Pt2Cu3Zn6 (P1) by r²SCAN -> product of resistivity and electron mean free path along the least favourable axis 13.7 ×10⁻¹⁶ Ω m²
CaZnIn5 (P4/mmm) by r²SCAN -> electric field gradient Vzz at Ca 0.24 ×10²¹ V/m², ηQ(Ca) 0.00, absolute value of eQV_zz/h at the calcium nucleus 0.237 MHz, highest ν_NQR(Ca) 0.051 MHz, electric field gradient Vzz at Zn 0.14 ×10²¹ V/m², ηQ(Zn) 0.00
indium gallium arsenide InGa2As3 (Cc, monoclinic) by r2SCAN+rVV10 -> 11 component of the elastic stiffness tensor in Voigt notation 130 GPa, 12 component of the elastic stiffness tensor in Voigt notation 43.5 GPa, 13 component of the elastic stiffness tensor in Voigt notation 34.3 GPa, 22 component of the elastic stiffness tensor in Voigt notation 131 GPa, 23 component of the elastic stiffness tensor in Voigt notation 34.6 GPa, 33 component of the elastic stiffness tensor in Voigt notation 137 GPa
Ca-In compound Ca2In3 (Fdd2, orthorhombic) by r²SCAN -> average volume of calcium atoms by Bader partitioning 16.2 Å3, average volume of indium atoms by Bader partitioning 36.4 Å3
copper indium zirconium telluride CuInZrTe3 (P2_1/m, monoclinic) by r2SCAN+rVV10 -> ΔEf -0.61 eV atom⁻¹
RbPbSbO4 (P2_1/m, monoclinic) by r²SCAN -> ΔEf -1.46 eV atom⁻¹
Sc-V compound ScV2 (I4/mmm, tetragonal) by r²SCAN -> first-neighbor distance r(V–V) 2.55 Å, shortest Sc–V bond length 2.96 Å
Sr-Zn-Ga compound SrZnGa3 (I4mm, tetragonal) by r²SCAN -> unscreened Drude plasma frequency ħω_p 5.74 eV, minimum unscreened plasma energy over polarizations 4.18 eV, lowest bulk plasmon energy 12.77 eV, −ε1/ε2 at 633 nm 0.19, opaque-surface solar absorptance α_sol 38 %, fraction of daylight transmitted by a 10-nm-thick film 21 %
Mg-Pt-In compound Mg4Pt15In (P4/mmm, tetragonal) by r²SCAN -> ΔEf -0.58 eV atom⁻¹
calcium protactinium nitride Ca5Pa3N8 (R-3m, rhombohedral) by r²SCAN -> magnetisation μ0M 0.026 T, spin polarization of the density of states at the Fermi level 52 %
Sr-Pt compound Sr2Pt (P-62m, hexagonal) by r²SCAN -> D(EF) with spin-orbit interaction 0.19 per eV per atom
Ag2ZnF5 (Cmcm) by r²SCAN -> plasma energy ħω_p 1.45 eV, root-mean-square Fermi velocity 2.37 ×10⁵ m/s, ρ0 × λ 55.2 ×10⁻¹⁶ Ω m², smallest intraband plasma frequency 0.11 eV, largest principal value of ωp 2.50 eV, resistivity–mean free path product along the best axis 18.6 ×10⁻¹⁶ Ω m²